r²SCAN+rVV10 gives the reaction Ge2H6 → GeH3* + GeH3* on amorphous HfO2 with 6.7 OH/nm² (1.19 nm² cell) (remark: this method missed its lab check on barriers; a lower path may exist; one patch of a glass that a learned potential made) an activation barrier relative to the adsorbed state of 1.10 eV and an energy of the transition state with respect to the separated reactants of 0.47 eV.